DFT results

ordered Hf₀.₅Zr₀.₅O₂ [Pc], complex formed by Sc replacing Hf and the H interstitial, polar orthorhombic phase, Hf and Zr in alternate (001) planes, charge -1, spin 1/2, about C1 symmetry, nucleus: O with 2 Hf at 2.11 to 2.27 Å and 2 Zr at 2.14 to 2.23 Å, 2.23 Å from the atom with the most spin / r2SCAN on HSE06 geometries (remark: this charge is never the stable one; the sign means little, as η is near 1) / quadrupole coupling eQVzz/h of ¹⁷O -1.15 MHz
monoclinic HfO2 [P21/c], Y on Hf's site next to interstitial Li, charge +1, spin 1/2, about C1 symmetry, nucleus: O with 3 Hf at 2.03 to 2.18 Å, 2.75 Å from the atom with the most spin / HSE (remark: a lower, rearranged state exists; the sign means little, as η is near 1) / quadrupole coupling eQVzz/h of ¹⁷O -1.48 MHz / field-gradient asymmetry η 0.97
monoclinic zirconium dioxide, complex formed by Si replacing Zr and Sr replacing Zr, charge -1, spin 1/2, about C1 symmetry, nucleus: O with 1 Si at 1.69 Å, 1 Zr at 2.18 Å and 1 Sr at 2.56 Å, 2.11 Å from the atom with the most spin / r2SCAN on HSE06 geometries (remark: this charge is never the stable one) / quadrupole coupling eQVzz/h of ¹⁷O 5.35 MHz / net spin on the atom (in its Voronoi cell) 0.306 electrons
theta-Al2O3 [C2/m], Mg on Al's site next to interstitial H, charge -1, spin 1/2, on the Al site with 6 O at a mean 1.93 Å, about C1 symmetry, nucleus: O with 3 Al at 1.78 to 1.87 Å, 2.25 Å from the atom with the most spin / r2SCAN on HSE06 geometries (remark: this charge is never the stable one) / quadrupole coupling eQVzz/h of ¹⁷O 2.83 MHz / net spin on the atom (in its Voronoi cell) 0.039 electrons
monoclinic gallium(III) oxide, complex formed by N replacing O and interstitial Ga, charge +1, spin 1/2, on the O site with 3 Ga at a mean 1.87 Å, about Cs symmetry, nucleus: O with 3 Ga at 1.81 to 1.94 Å, 4.41 Å from the atom with the most spin, mean of 4 alike / r2SCAN on HSE06 geometries (remark: this charge is never the stable one) / quadrupole coupling eQVzz/h of ¹⁷O 5.14 MHz / net spin on the atom (in its Voronoi cell) 0.003 electrons